Calculated properties

Formula	Symmetry	Case	Method	Remark	Result	measured
zinc blende indium monophosphide	-	-1.2% [111] uniaxial strain	DFT-PBE	-	orientationally averaged effective hole mass (harmonic average) 0.101 m_e; ΔE vs. the undeformed cell 1.221 meV per atom; tension-positive uniaxial stress -1.215 GPa	unstrained InP (F-43m): hole mass 0.56 m_e (300 K)
wurtzite zinc monoxide	P6<sub>3</sub>mc	+1.2% biaxial strain parallel to (0001)	DFT-PBEsol	-	conduction-band effective mass 0.14 m_e	unstrained ZnO (hexagonal (C6v), P63mc): electron mass 0.28 m_e (single crystal)
Ga<sub>2</sub>AlAs<sub>3</sub>	I-4m2	+2.25% [100] uniaxial strain	DFT (r2SCAN)	-	mean atomic volume 23.1 Å³/atom	-
hcp yttrium	P6<sub>3</sub>/mmc	-	DFT-PBEsol	without LO-TO splitting	highest-frequency Γ mode without LO–TO splitting 157 cm⁻¹	-
ordered Sc<sub>0.5</sub>Al<sub>0.5</sub>N	P-4m2	-	GW (G0W0 from PBE)	-	calculated minimum direct energy gap 4.183 eV	-
Hf2VN3	I4/mmm	-	DFT-PBEsol	-	net magnetic moment μ 0.15 μ_B/atom	-
ZrWC	P3m1	-	PET-OMat-S (machine-learned potential)	-	shear modulus (VRH average) 89.83 GPa; Hill-averaged Young's modulus 234.8 GPa; C11 372.3 GPa; C12 106.7 GPa; C13 124.6 GPa; C33 365.9 GPa	-
Al2PSb	P-4m2	+1.5% uniaxial strain along [001], other dimensions held	PBE+D3	doubtful	conduction-band effective mass 0.20 m_e	-
ScAs	Fm-3m	on the lattice of ScS	DFT-PBE	-	Poisson's ratio from the Hill-averaged bulk and shear moduli 0.294; polycrystalline longitudinal elastic wave velocity v<sub>l</sub> 6.618 km s⁻¹; polycrystalline transverse sound velocity 3.575 km s⁻¹; θ<sub>D</sub> from the mean sound velocity 455.8 K	-
HfSiC<sub>2</sub>	R3m	-1% [0001] uniaxial strain	MACE-MPA-0 (machine-learned potential)	-	ΔE vs. the undeformed cell 0.965 meV per atom; tension-positive uniaxial stress -2.302 GPa	-
Ti<sub>2</sub>CuAg	P4/mmm	-	EAM (force field)	-	mean atomic volume 16.3 Å³/atom	-
α-AlF3	R-3c	+3% biaxial strain in the (0001) plane, other dimensions held	PBE0@PBE	-	calculated minimum direct energy gap 10.73 eV	unstrained AlF3 (R-3c): band gap 11.0 eV (approximate value)